Calculated properties

| formula | system | method | remark | energy of a triplet state above the singlet [eV] |
|---|---|---|---|---|
| free-standing HfO2 slab (parent phase: polar orthorhombic Pca21, orientation: (001), cation layers: 6) | polar axis along c, 1×2 supercell, 1 O²⁻ transferred from the negative to the positive surface per 52 Å² | r2SCAN+rVV10 | not checked against measurements; rough | 4.6 |
| a free-standing (100) film of 6 cation layers cut from monoclinic (P21/c) ZrO2 | with 2 HCl taken up on each face per 28 Å² cell | r2SCAN+rVV10 | not checked against measurements; rough | 4.4 |
| free-standing Hf0.5Zr0.5O2 slab (parent phase: polar orthorhombic Pca21, orientation: (001), cation layers: 6) | polar c axis, alternating Hf and Zr planes, 1 O per 26 Å² cell on each surface replaced by 2 Cl apiece, surfaces labeled by the as-cut polarization | r2SCAN+rVV10 | not checked against measurements; the film left that phase as it relaxed, and what it became depends on the search; rough | 3.9 |